DFT results

compound & space group & case & observed & method & result \\
\hline
HfSe2 & P21/c & (001) surface, 6.5 Å film & - & GGA-PBEsol & CBM depth below vacuum 4.89 eV \\
ordered Sc$_{0.6}$In$_{0.4}$N (010) & No. 71 & 9.1-Å-thick slab & - & GGA-PBEsol & average nearest-neighbour interatomic distance 2.227 Å; distance between the top and bottom atomic planes of the slab 6.879 Å; shortest interatomic distance 2.166 Å \\
BiAsO$_{4}$ (001) & No. 88 & 11.6-Å-thick slab & - & HSE06 & theoretical E$_{g}$ (direct) 4.093 eV \\
RuPdSi4 & R-3m & neutral Pd vacancy, 24-atom cell, from the pure elements & - & GGA-PBE & defect formation energy 1.98 eV \\
FeB-type MnB (001) & No. 62 & 6.1-Å-thick slab & - & GGA-PBEsol & net magnetic moment μ 0.77 μ_B/atom \\
ordered In$_{0.5}$Al$_{0.5}$Sb & No. 160 & Hg$_{\mathrm{In}}$ defect, sublattice concentration 1/7 & - & GGA-PBEsol & a-axis lattice constant 4.462 Å; c-axis length 21.98 Å; average nearest-neighbor distance at the 4-coordinate dopant site 2.752 Å; per-atom volume change ΔV/V$_{0}$ -0.471 % \\
CuPt-ordered GaP$_{0.5}$As$_{0.5}$ (11$\bar{2}$0) & No. 160 & 4.0-Å-thick slab & - & GGA-PBE & ionization potential (IP) 5.42 eV \\
Cd$_{5}$S$_{3}$SeTe (11$\bar{2}$0) & No. 160 & 6.4-Å-thick slab & - & PBE+D3(BJ) & CBM depth below vacuum 3.97 eV \\
TiNbGe$_{4}$ (110) & No. 22 & 4.3-Å-thick slab & - & r²SCAN & density of states within about 0.2 eV of the Fermi energy 0.553 states/eV per atom \\
ordered Ge$_{0.75}$Si$_{0.25}$ & No. 166 & - & - & GGA-PBEsol & atomic volume 22.0 Å3/atom \\
Li$_{3}$Au & No. 225 & Li$_{\mathrm{Au}}^{0}$ defect, 32-atom supercell & - & GGA-PBEsol & density of states within about 0.4 eV of the Fermi energy 0.347 states/eV per atom \\
La$_{5}$Sb$_{3}$ & No. 193 & - & a = 9.42, c = 6.62 Å (D8_8) & GGA-PBEsol & a-axis lattice constant 9.446 Å; c-axis length 6.538 Å \\